DFT results

According to EAM (force field), FeCoPt5Ni3 in No. 8 has a GH of 57.02 GPa, a Hill-averaged Young's modulus of 157.3 GPa, an ω_max(Γ) of the simulation cell of 243.8 1/cm, an E_mix (ref. Co2Pt5Ni3 and Fe2Pt5Ni3, both C2/m) of -0.701 meV per atom, a Poisson's ratio νH in the Hill approximation of 0.379 and a polycrystalline longitudinal elastic wave velocity vl of 4.206 km s⁻¹.

According to MACE-MPA-0 (machine-learned potential), SrNiCu2 in No. 166 has a GH of 27.86 GPa, a Hill-averaged Young's modulus of 71.49 GPa, a stiffness matrix element C11 of 138.1 GPa, a stiffness matrix element C12 of 55.41 GPa, a stiffness matrix element C13 of 11.83 GPa and a stiffness matrix element C33 of 87.72 GPa.

At the MACE-MPA-0 (machine-learned potential) level, Y5AuCu4 in No. 123 shows a GH of 34.90 GPa, a Hill-averaged Young's modulus of 90.08 GPa, a stiffness matrix element C11 of 112.9 GPa, a stiffness matrix element C12 of 51.25 GPa, a stiffness matrix element C13 of 51.76 GPa and a stiffness matrix element C33 of 110.4 GPa.

According to MACE-MPA-0 (machine-learned potential), CdSbO2Cl in No. 11 has a GH of 17.63 GPa, a Hill-averaged Young's modulus of 47.88 GPa, a Poisson's ratio νH in the Hill approximation of 0.358, a polycrystalline longitudinal elastic wave velocity vl of 3.848 km s⁻¹, a vt (polycrystal) of 1.810 km s⁻¹ and a Debye temperature derived from elastic moduli of 228.8 K.

According to PET-MAD-S 1.6 (machine-learned potential), Na2ZnSnS4 in No. 121 has a GH of 9.10 GPa, a Hill-averaged Young's modulus of 25.43 GPa, a stiffness matrix element C11 of 48.81 GPa, a stiffness matrix element C12 of 42.88 GPa, a stiffness matrix element C13 of 29.58 GPa and a stiffness matrix element C33 of 68.40 GPa.

At the LDA level, KCdBi in No. 129 (remark: doubtful: differences from other cells or methods may come from unequal k-meshes, smearings or other settings) shows a GH of 12.85 GPa, a Hill-averaged Young's modulus of 33.77 GPa, a stiffness matrix element C11 of 59.23 GPa, a stiffness matrix element C12 of 21.08 GPa and a stiffness matrix element C44 of 7.80 GPa.

According to PET-MAD-S 1.6 (machine-learned potential), InAl3N2P2 in No. 156 has a GH of 50.64 GPa, a Hill-averaged Young's modulus of 130.9 GPa, a stiffness matrix element C11 of 151.5 GPa, a stiffness matrix element C12 of 56.03 GPa, a stiffness matrix element C13 of 79.15 GPa and a stiffness matrix element C33 of 256.5 GPa.

According to PBEsol, La2WO6 in P21/c has a GH of 32.31 GPa, a Hill-averaged Young's modulus of 81.65 GPa and a Poisson's ratio νH in the Hill approximation of 0.264.

According to PET-OMAD-S+D3(BJ) (machine-learned potential), GaAlSeS in P3m1 has a GH of 20.78 GPa, a Hill-averaged Young's modulus of 53.27 GPa, a stiffness matrix element C11 of 103.6 GPa, a stiffness matrix element C12 of 31.83 GPa, a stiffness matrix element C13 of 18.87 GPa and a stiffness matrix element C33 of 49.04 GPa.

At the SevenNet-l3i5 (machine-learned potential) level, Cd2SnSiP4 in No. 82 shows a GH of 23.78 GPa, a Hill-averaged Young's modulus of 62.69 GPa, a stiffness matrix element C11 of 80.01 GPa, a stiffness matrix element C12 of 47.27 GPa, a stiffness matrix element C13 of 46.74 GPa and a stiffness matrix element C33 of 75.28 GPa.

At the SevenNet-0 (machine-learned potential) level, Rb2PdF3Br in No. 38 shows a GH of 8.18 GPa, a Hill-averaged Young's modulus of 21.11 GPa, a Poisson's ratio νH in the Hill approximation of 0.291, a polycrystalline longitudinal elastic wave velocity vl of 2.630 km s⁻¹, a vt (polycrystal) of 1.427 km s⁻¹ and a Debye temperature derived from elastic moduli of 163.3 K.

According to MACE-MPA-0 (machine-learned potential), Y5NiSe4 in I4/m has a GH of 37.78 GPa, a Hill-averaged Young's modulus of 94.76 GPa, a stiffness matrix element C11 of 123.0 GPa, a stiffness matrix element C12 of 36.72 GPa, a stiffness matrix element C13 of 25.61 GPa and a stiffness matrix element C33 of 157.9 GPa.

At the PET-OMAD-S (machine-learned potential) level, W4Ru3Ir in No. 42 shows a GH of 131.3 GPa, a Hill-averaged Young's modulus of 345.7 GPa, an ω_max(Γ) of the simulation cell of 267.4 1/cm, an E_mix (ref. WIr and WRu, both Pmma) of -7.636 meV per atom, a Poisson's ratio νH in the Hill approximation of 0.316 and a polycrystalline longitudinal elastic wave velocity vl of 5.277 km s⁻¹.

According to PET-MAD-S 1.6+D3(BJ) (machine-learned potential), MgCd2STe2 in No. 156 has a GH of 14.37 GPa, a Hill-averaged Young's modulus of 38.86 GPa, a stiffness matrix element C11 of 66.89 GPa, a stiffness matrix element C12 of 32.68 GPa, a stiffness matrix element C13 of 30.34 GPa and a stiffness matrix element C33 of 74.60 GPa.

According to r2SCAN, Ca3PCl3 in No. 221 has a GH of 29.94 GPa, a Hill-averaged Young's modulus of 73.17 GPa, a stiffness matrix element C11 of 103.8 GPa, a stiffness matrix element C12 of 13.87 GPa, a stiffness matrix element C44 of 22.68 GPa and a Poisson's ratio νH in the Hill approximation of 0.222.

According to PBEsol, GaSO3H in No. 2 has a GH of 10.97 GPa, a Hill-averaged Young's modulus of 26.83 GPa, an ω_max(Γ) of the simulation cell of 2042 1/cm, a Poisson's ratio νH in the Hill approximation of 0.224, a polycrystalline longitudinal elastic wave velocity vl of 3.154 km s⁻¹ and a vt (polycrystal) of 1.882 km s⁻¹.